When Cd<sub>6</sub>S<sub>2</sub>SeTe<sub>3</sub> (Cm) (-2% biaxial strain in the (001) plane) is calculated with GW (G0W0@r²SCAN), the computed E<sub>gap</sub> is 1.23 eV.

We ran SevenNet-l3i5 (machine-learned potential) on MnCo7 (Fm-3m) (+0.5% biaxial strain in the (110) plane) and found that its E(ε) − E(0) is 0.555 meV per atom and its half-trace of the in-plane stress tensor (compression negative) is 1.679 GPa.

When Cd2Hg3S2Te3 (Imm2) is calculated with PBEsol, the formation energy is -0.14 eV atom⁻¹.

We ran PBEsol on YRu<sub>2</sub>Hg<sub>3</sub> (P6/mmm) and found that its lowest Γ-point phonon frequency excluding acoustic modes (imaginary reported as negative) is -47.03 cm-1.

When Ga2Al2NP3 (Cm) (+2% biaxial strain in the (100) plane) is calculated with DD-RSH-CAM, the computed E<sub>gap</sub> is 1.24 eV.

We ran PBEsol on SrCoPdO<sub>6</sub> (P-31m) and found that its computed E<sub>gap</sub> is 0.00 eV.

We ran r2SCAN on Ca<sub>2</sub>Ni<sub>6</sub>GaC (R-3m) and found that its DOS within ~0.2 eV of E<sub>F</sub> is 0.314 states/eV per atom.

We ran PBEsol on Fe<sub>2</sub>Co<sub>4</sub>AlGe (P4/nmm) and found that its DOS within ~0.4 eV of E<sub>F</sub> is 0.841 states/eV per atom, its electron spin polarization in an energy window around E<sub>F</sub> is -53.38 % and its largest local magnetic moment (spin contribution) is 2.784 μ_B.

When Ti<sub>4</sub>VAl<sub>3</sub> (I4/mmm) is calculated with r2SCAN, the Hill shear modulus is 55.45 GPa, the Hill-averaged Young's modulus is 145.6 GPa, the single-crystal elastic constant C11 is 239.5 GPa, the single-crystal elastic constant C12 is 32.10 GPa, the single-crystal elastic constant C13 is 119.4 GPa and the single-crystal elastic constant C33 is 146.9 GPa.

When RaCrS<sub>2</sub> (P4/nmm) (spins alternating (110) planes) is calculated with PBEsol, the volume is 23.7 Å3/atom.

When Rb3TaSe4 (I-43m) is calculated with PBEsol, the CBM effective mass is 0.88 m₀.

We ran HSE06 on Cd<sub>3</sub>SeTe<sub>2</sub> (C2) (on the lattice of Hg3SeTe2) and found that its computed min. direct gap is 0.934 eV.

When NaMg<sub>2</sub>AlSeS<sub>3</sub> (Cm) (+2% biaxial strain in the (010) plane, other dimensions held) is calculated with HSE06 (remark: doubtful), the hole effective mass m<sub>h</sub>* harmonically averaged over directions is 1.891 m₀.

We ran HSE06 on SrNiCuAu (Pm) and found that its DOS within ~0.2 eV of E<sub>F</sub> is 0.277 states/eV per atom.

When Mg<sub>6</sub>GeO<sub>8</sub> (Fm-3m) is calculated with rigid-ion Morse (force field), the lowest Γ-point phonon frequency excluding acoustic modes (imaginary reported as negative) is 166.5 cm-1.

We ran PBEsol on trigonal BaSi2 (P-3m1) and found that its DOS within ~0.2 eV of E<sub>F</sub> is 0.364 states/eV per atom and its average Fermi velocity is 5.987 10⁵ m/s.

When Y<sub>3</sub>Pd<sub>2</sub>Al (P4/mmm) is calculated with r2SCAN, the formation energy is -0.76 eV atom⁻¹.

In experiments on CdTe (F-43m), the shear modulus is 13.9 GPa (polycrystal). In experiments on CdTe (zincblende, F-43m), the hole mass is 0.63 m_e (300 K) and the Young's modulus is 37 GPa. We ran PBEsol on wurtzite CdTe (P63mc) and found that its hole effective mass m<sub>h</sub>* harmonically averaged over directions is 0.167 m₀, its Hill shear modulus is 13.80 GPa, its Hill-averaged Young's modulus is 37.28 GPa, its single-crystal elastic constant C11 is 60.61 GPa and its single-crystal elastic constant C12 is 34.58 GPa.

When CoPtSi2 (P21) is calculated with WC (remark: doubtful: it includes the strain energy of another functional's geometry), the formation energy is -0.47 eV atom⁻¹.

Experimentally, unstrained Fe0.5Ni0.5 (alloy, Fm-3m) has a saturation moment per atom of 1.56 μB (single crystal, 300 K, disordered, volume magnetization). We ran HSE06 on L10 NiFe (P4/mmm) (+2.25% shear strain between [100] and [001]) and found that its net magnetization is 1.80 μB per atom.

We ran PBEsol+D3(BJ) on C<sub>10</sub>H<sub>8</sub>N<sub>2</sub>S<sub>2</sub> (P2<sub>1</sub>/c) (at 3 GPa) and found that its computed E<sub>gap</sub> is 2.47 eV.

We ran PBEsol on CsTlLi<sub>2</sub>Br<sub>4</sub> (I-42m) and found that its volume is 32.5 Å3/atom.

When BaMgAg<sub>2</sub>Al (I-4m2) is calculated with PBEsol, the compression modulus is 49 GPa.

When Mg<sub>6</sub>NAsBi<sub>2</sub> (Fm-3m) is calculated with HSE06, the computed E<sub>gap</sub> is 0.77 eV.